formula & space group & case & method & result \\
\hline
monoclinic Bi$_2$Ge$_2$O$_7$ & C2/m, no. 12 & - & HSE06 & mean bond length between the Ge site and its 4 nearest neighbours 1.752 Å \\
rhombohedral ZnSiAs$_2$ & R3m, no. 160 & 3 GPa & HSE06 & lowest ω$_{opt}$(Γ) (< 0 if imaginary) 62.52 1/cm \\
Ti2P2TeSe & Imm2 & on the lattice of Zr2P2TeSe & r2SCAN & mean NN distance 2.553 Å; mean bond length between the Ti site and its 9 nearest neighbours 2.799 Å \\
tetragonal beryllium zinc cadmium telluride BeZn$_2$CdTe$_4$ & P$\bar{4}$2m, no. 111 & - & PBEsol & electron band mass 0.13 m_0 \\